With r²SCAN, we obtain for Sr2PbSnO (P4/mmm) a volume per atom of 26 A^3/atom. Calculations on Mg2Y2Ag3Au (I4mm) with MACE-MPA-0 (machine-learned potential) yield a volume per atom of 21 A^3/atom. Calculations on WInO4 (I41/a) with GGA-PBEsol yield a volume per atom of 12 A^3/atom. With GGA-PBEsol, we obtain for La5AuSn2 (Pbam) a volume per atom of 31 A^3/atom.